formula & space group & system & theory & remark & result \\
\hline
baddeleyite-type hafnium oxide & - & Sn_Hf-Ti_Hf complex, charge -1, spin 1/2, about C1 symmetry, nucleus: O with 3 Hf at 2.12 to 2.21 Å and 1 Ti at 2.19 Å, 2.19 Å from the atom with the most spin & HSE & - & isotropic ¹⁷O hyperfine coupling a 2.39 MHz; axial ¹⁷O hyperfine coupling b (A∥ = a + 2b) -1.85 MHz; quadrupole coupling eQVzz/h of ¹⁷O -0.63 MHz; field-gradient asymmetry η 0.53; net spin on the atom (in its Voronoi cell) 0.015 electrons; net p spin on the atom (in its PAW sphere) 0.001 electrons \\
monoclinic ZrO2 & P21/c & Nb on Zr's site next to Sc on Zr's site, charge +1, spin 1/2, about C1 symmetry, nucleus: O with 2 Zr at 2.18 to 2.26 Å and 1 Sc at 2.20 Å, with the most spin & HSE & a lower, rearranged state exists & isotropic ¹⁷O hyperfine coupling a -44.1 MHz; axial ¹⁷O hyperfine coupling b (A∥ = a + 2b) -123 MHz; quadrupole coupling eQVzz/h of ¹⁷O -14.6 MHz; field-gradient asymmetry η 0.10; net spin on the atom (in its Voronoi cell) 0.834 electrons; net s spin on the atom (in its PAW sphere) 0.012 electrons \\
HfZrO4 & Pc & Ta on Hf's site, polar orthorhombic phase, Hf and Zr in alternate (001) planes, charge -2, spin 1/2, about C1 symmetry, nucleus: O with 1 Ta at 2.14 Å, 2 Zr at 2.19 to 2.23 Å and 1 Hf at 2.24 Å, 2.14 Å from the atom with the most spin & HSE & this charge is never the stable one & isotropic ¹⁷O hyperfine coupling a 1.15 MHz; axial ¹⁷O hyperfine coupling b (A∥ = a + 2b) -3.06 MHz; quadrupole coupling eQVzz/h of ¹⁷O 1.76 MHz; field-gradient asymmetry η 0.09; net spin on the atom (in its Voronoi cell) 0.029 electrons; net p spin on the atom (in its PAW sphere) 0.005 electrons \\
beta-gallium oxide & C2/m & Ca_Ga-Li_Ga complex, charge -2, spin 1/2, on the Ga site with 4 O at a mean 1.84 Å and the Ga site with 6 O at a mean 2.00 Å, about C1 symmetry, nucleus: O with 3 Ga at 1.84 to 1.96 Å, 2.76 Å from the atom with the most spin & r²SCAN on HSE06 geometries & in a test radical the isotropic part was over 25% off the all-electron value & isotropic ¹⁷O hyperfine coupling a -2.75 MHz; axial ¹⁷O hyperfine coupling b (A∥ = a + 2b) -3.59 MHz \\
sapphire (alumina) & - & F_O-Mg_Al complex, charge +1, spin 1/2, about C1 symmetry, nucleus: O with 4 Al at 1.86 to 2.01 Å, 2.62 Å from the atom with the most spin & DD-PBE0 on HSE06 geometries & HSE06, which gave the structure, may spread the hole too far & isotropic ¹⁷O hyperfine coupling a -2.08 MHz; axial ¹⁷O hyperfine coupling b (A∥ = a + 2b) -5.56 MHz; quadrupole coupling eQVzz/h of ¹⁷O 2.29 MHz; net spin on the atom (in its Voronoi cell) 0.028 electrons \\
rutile (titanium dioxide) & - & Mg_Ti-V_O complex, charge -1, spin 1/2, about C1 symmetry, nucleus: O with 3 Ti at 1.88 to 2.04 Å, 2.04 Å from the atom with the most spin, mean of 2 alike & HSE & - & isotropic ¹⁷O hyperfine coupling a 5.25 MHz; axial ¹⁷O hyperfine coupling b (A∥ = a + 2b) -2.38 MHz; net spin on the atom (in its Voronoi cell) 0.015 electrons; net s spin on the atom (in its PAW sphere) -0.001 electrons; net p spin on the atom (in its PAW sphere) -0.006 electrons \\
InGaZnO4 & P2/m & W on In's site next to a vacancy of Ga, Ga and Zn ordered in rows, charge -1, spin 1/2, on the In site with 6 O at a mean 2.19 Å, about C1 symmetry, nucleus: O with 1 W at 1.98 Å, 1 Zn at 2.08 Å and 2 In at 2.22 to 2.23 Å, 1.98 Å from the atom with the most spin & DD-PBE0 on HSE06 geometries & sensitive to the k-mesh & isotropic ¹⁷O hyperfine coupling a -1.77 MHz; axial ¹⁷O hyperfine coupling b (A∥ = a + 2b) -6.73 MHz; quadrupole coupling eQVzz/h of ¹⁷O 1.43 MHz; net spin on the atom (in its Voronoi cell) 0.050 electrons \\
zircon (ZrSiO4) & - & La_Zr-H_i complex, charge +1, spin 1/2, about C1 symmetry, nucleus: O with 1 Si at 1.60 Å, 1 Zr at 2.19 Å and 1 La at 2.40 Å, 2.6 Å from the atom with the most spin & DD-PBE0 on HSE06 geometries & this charge is never the stable one & isotropic ¹⁷O hyperfine coupling a -1.46 MHz; axial ¹⁷O hyperfine coupling b (A∥ = a + 2b) -6.20 MHz; quadrupole coupling eQVzz/h of ¹⁷O -3.84 MHz; net spin on the atom (in its Voronoi cell) 0.033 electrons \\
alpha-quartz silica & P3221 & Ge_Si-Zr_Si complex, charge -1, spin 1/2, about C1 symmetry, nucleus: O with 2 Si at 1.61 to 1.62 Å, 3.2 Å from the atom with the most spin & DD-PBE0 on HSE06 geometries & a lower, rearranged state exists & isotropic ¹⁷O hyperfine coupling a -9.12 MHz; axial ¹⁷O hyperfine coupling b (A∥ = a + 2b) -1.14 MHz; quadrupole coupling eQVzz/h of ¹⁷O -5.83 MHz; net spin on the atom (in its Voronoi cell) 0.017 electrons \\
periclase (magnesium oxide) & - & Li_Mg-N_O complex, charge -1, spin 1/2, about C4v symmetry, nucleus: O with 6 Mg at 2.07 to 2.13 Å, 3.01 Å from the atom with the most spin, mean of 4 alike & DD-PBE0 on HSE06 geometries & - & isotropic ¹⁷O hyperfine coupling a 1.80 MHz; axial ¹⁷O hyperfine coupling b (A∥ = a + 2b) -0.13 MHz; quadrupole coupling eQVzz/h of ¹⁷O 0.34 MHz; net spin on the atom (in its Voronoi cell) -0.002 electrons \\
tetragonal SrTiO3 & I4/mcm & Mg on Ti's site next to a vacancy of O, charge +1, spin 1/2, on the O site with 4 Sr and 2 Ti at a mean 2.49 Å, about C1 symmetry, nucleus: O with 2 Ti at 1.93 to 2.02 Å and 3 Sr at 2.65 to 2.85 Å, 2.85 Å from the atom with the most spin & r²SCAN on HSE06 geometries & this charge is never the stable one; some of the distortion may be the host's own; in a test radical the isotropic part was over 25% off the all-electron value & isotropic ¹⁷O hyperfine coupling a -8.00 MHz; axial ¹⁷O hyperfine coupling b (A∥ = a + 2b) -7.41 MHz \\
bixbyite In2O3 & Ia-3 & Ga on In's site next to N on O's site, charge +2, spin 1/2, on the In site with 6 O at a mean 2.19 Å, about C1 symmetry, nucleus: O with 1 Ga at 2.05 Å and 3 In at 2.16 to 2.20 Å, 2.92 Å from the atom with the most spin & DD-PBE0 on HSE06 geometries & - & isotropic ¹⁷O hyperfine coupling a -7.84 MHz; axial ¹⁷O hyperfine coupling b (A∥ = a + 2b) -3.36 MHz; quadrupole coupling eQVzz/h of ¹⁷O -1.60 MHz; net spin on the atom (in its Voronoi cell) 0.019 electrons \\